First-principles data

r²SCAN predicts that BeV2O6 (C2) has a magnetic moment of 0.00 μB/atom.

HSE gives Ba2BiScO6 (No. 225) a magnetic moment of 0.00 μB/atom.

r²SCAN gives Mg3Al2C2 (No. 166) a magnetic moment of 0.00 μB/atom.

r²SCAN predicts that TeS7 (No. 8) has a magnetic moment of 0.00 μB/atom.

r²SCAN+U predicts that elpasolite Cs2KCoF6 (remark: the magnetic order is undecided) has a magnetic moment of 0.40 μB/atom.

r²SCAN gives AgThTeF3 (No. 160) a magnetic moment of 0.00 μB/atom.

GGA-PBEsol predicts that LaCu4PO (No. 63) has a magnetic moment of 0.00 μB/atom.

r²SCAN+rVV10 predicts that ZrTa2Mo (No. 225) has a magnetic moment of 0.00 μB/atom.

HSE06+D3 gives anhydrous lithium hydroxide (No. 129) a magnetic moment of 0.00 μB/atom.

r²SCAN predicts that KMg2Zn2As3 (No. 115) has a magnetic moment of 0.00 μB/atom.

r²SCAN gives K4MgGa5 (Imm2) a magnetic moment of 0.00 μB/atom.

r²SCAN gives CdHfF6 (No. 148) a magnetic moment of 0.00 μB/atom.